According to PBEsol, PtPd3Ge4 in Pm (-3% biaxial strain in the (001) plane, other dimensions held) has an electronic density of states near the Fermi level (within about 0.2 eV) of 0.287 states/eV per atom, an E_strained − E_unstrained of 33.03 meV atom⁻¹ and an average of the two in-plane principal stresses (tension taken as positive) of -11.73 GPa.

At the optB88-vdW level, TiMo in Cmmm, #65 shows an electronic density of states near the Fermi level (within about 0.2 eV) of 1.155 states/eV per atom, an average electron speed at the Fermi level of 4.612 10⁵ m/s, a shear modulus (VRH average) of 46.32 GPa and a VRH Young's modulus of 128.0 GPa.